Calculated properties

| compound | functional | remark | base-10 logarithm of the desorption rate constant in s⁻¹ at 200 °C | base-10 logarithm of the desorption rate constant in s⁻¹ at 300 °C | base-10 logarithm of the desorption rate constant in s⁻¹ at 400 °C |
|---|---|---|---|---|---|
| CH3CCH(ads) on Rh(100) | detailed balance with unit sticking on rev-vdW-DF2 | this method missed its lab check on binding energies | -17.3 | -11.3 | -7.1 |
| Al centre with 3 CH3CH(CH2)CH3 groups adsorbed at the Al/Ru-terminated (110) face of RuAl | detailed balance with unit sticking on r2SCAN+rVV10//rev-vdW-DF2 | the same calculation in rev-vdW-DF2 missed its lab check on binding energies; the slab's lower magnetic state isn't used | -13.0 | -7.2 | -3.2 |